Computed values

Crystal	Space group	Functional	Result
LiCu$_{2}$VSe$_{4}$	P$\bar{4}$2m	r2SCAN	magnetic moment 0.00 μB per atom
AlPSe$_{4}$	I222	HSE06	computed band gap 2.21 eV
NaPd2In	I4/mmm	r2SCAN	formation energy -0.41 eV per atom
CuHgSeI	Pna2$_{1}$	r²SCAN+rVV10, averaged at 300 K	mean hole mass 1.20 mₑ